First-principles data

crystal & case & theory & remark & result \\
\hline
ferroelectric o-phase (Pca21) Hf₀.₅Zr₀.₅O₂ (001) layer between two grounded W (110) contacts & 8 cation planes thick, ordered alloy, bcc W strained to fit the film, abrupt single-domain model, polarization counted from cubic fluorite, with 1/2 O removed and 1/2 N added for each outermost cation at its top interface, at the top electrode & r2SCAN+rVV10 & this method missed its lab check; includes any change in the interface's bonding & electron barrier with polarization pointing away from the electrode minus that with it pointing toward the electrode 0.32 eV; λ_eff of the electrode/film interface 0.026 Å \\
amorphous indium zinc oxide with an atomic In:Zn ratio of 1:2 & Zn atom (bonded to 4 O at 1.94 to 2.02 Å), defect-free, quenched sample 5 & r2SCAN & such values missed their lab check; a learned potential made the glass & zinc-67 quadrupolar coupling C_Q -13.5 MHz; ηQ 0.37 \\